First-principles data

## AlAs (aluminum arsenide), ε_[110] = -3%, uniaxial
HSE06@PBE results
calculated E_gap: 1.82 eV
measured: unstrained AlAs (F-43m): band gap 2.16 eV (298 K)